Crystal, Symmetry, System, Theory, Result
pyrite-type palladium diselenide, -, -, rev-vdW-DF2, density of states within about 0.4 eV of the Fermi level 0.567 states/eV per atom
HfTi2CN2, P3m1, "neutral vacant Hf site, 24-atom cell", vdW-DF2, density of states within about 0.4 eV of the Fermi level 0.275 states/eV per atom
Al3N2P, P3m1, "neutral vacant Al site (site 6 of 6), 36-atom cell", GGA-PBE, density of states within about 0.4 eV of the Fermi level 0.094 states/eV per atom
β-tin silicon, I41/amd, "neutral monovacancy, 32-atom cell", SCC-DFTB (tight binding), density of states within about 0.4 eV of the Fermi level 0.404 states/eV per atom
Cr7W6, R-3m, -, GGA-PBE, density of states within about 0.4 eV of the Fermi level 1.064 states/eV per atom; shear modulus (Hill average) 101.8 GPa; Young's modulus (Hill average) 272.6 GPa; elastic constant C11 423.1 GPa; elastic constant C12 242.9 GPa; elastic constant C13 186.1 GPa
CV2, P-3m1, "neutral O interstitial, 27-atom cell", rev-vdW-DF2, density of states within about 0.4 eV of the Fermi level 0.549 states/eV per atom
NbZrHfTe6, -, "Br-for-Te substitution (next to 1 Hf and 2 Zr) in a sheet, 1 in 18", GGA-PBE, density of states within about 0.4 eV of the Fermi level 0.508 states/eV per atom
NbVO4, I41md, "W-for-Nb substitution, 16.7% W", GGA-PBEsol, density of states within about 0.4 eV of the Fermi level 0.427 states/eV per atom; spin polarisation near the Fermi level 59.25 %; net spin moment of the cell 12.83 μB; largest spin moment on one atom 1.352 μB